Simulation summary

compound  functional  remark  result
Rh(100) with an AlGaN<sub>2</sub>(010) overlayer  r2SCAN+rVV10  an idealized interface; this method failed its lab check  ion-clamped inverse interfacial capacitance C<sub>i</sub>⁻¹ -1.9 m²/F; EOT adder in the frozen-ion approximation -0.6 angstrom
MgS(100) grown on Nd<sub>2</sub>S<sub>3</sub>(100)  r2SCAN+rVV10 with HSE06 band edges  4f levels left out  barrier height for holes going from MgS to Nd<sub>2</sub>S<sub>3</sub> 0.30 eV; barrier height for electrons going from Nd<sub>2</sub>S<sub>3</sub> to MgS 2.71 eV